Computed values

According to r²SCAN+rVV10, a freestanding (001)-oriented HfO2 thin film 6 cation layers thick, cut from the ferroelectric orthorhombic Pca2_1 phase (polar axis ∥ c, 1×2 cell (52 Å²), OH⁻ adsorption on the (+) face and H⁺ adsorption on the (−) face, 2 each per cell) (remark: not checked against measurements) has a surface stress along the cell's 5.01 Å edge (positive if tensile) of 1.49 N/m, a surface stress perpendicular to the cell's 5.01 Å edge (positive if tensile) of 1.02 N/m and a magnitude of the shear surface stress along the cell's 5.01 Å edge of 0.70 N/m.